[DFT-PBEsol] ordered GaTe0.25Se0.75 [P3m1, #156], neutral Se vacancy defect (v_{Se}) (site 2 of 3), 32-atom host supercell, chemical potentials taken from the elemental phases (remark: doubtful: it includes the strain energy of another functional's geometry): defect formation energy = 3.03 eV
[MACE-MPA-0 (machine-learned potential)] Al2 In1 N6 Y3 [P31m, #157], neutral Al vacancy defect (v_{Al}), 36-atom host supercell, chemical potentials taken from the elemental phases: defect formation energy = 6.15 eV
[rigid-ion Morse (force field)] ordered Ba3Sn0.5Si0.5O5 [I-42m, #121]: volume per atom = 17.9 Å³/atom
[DFT-PBEsol] In1 N2 Y1(001) surface [I4_1/amd, #141], 11.6 Å thick: mean distance to the closest neighbouring atom = 2.287 Å, slab thickness between the outermost nuclei = 9.334 Å, shortest interatomic contact = 2.244 Å
[SCAN] epsilon-CoSi(001) surface, 13.2 Å thick (remark: doubtful: it includes the strain energy of another functional's geometry): surface energy per unit area = 2.24 J m-2
[PET-OMat-S (machine-learned potential)] ordered Ta0.5Nb0.5As0.5P0.5(010) surface [Imm2, #44], 6.8 Å thick: surface energy per unit area = 2.38 J m-2
[DFT-PBEsol] Ba2 N1(11-20) surface [R-3m, #166], 9.8 Å thick: surface energy per unit area = 0.34 J m-2
[DFT-PBEsol] Co5 Fe1 [Cm, #8], substitutional Ru impurity at the Co site (Ru_{Co}) (site 6 of 10), dopant: Ru, 3.33% (remark: doubtful: the cell may not be fully relaxed): relative change in volume per atom = 0.816 %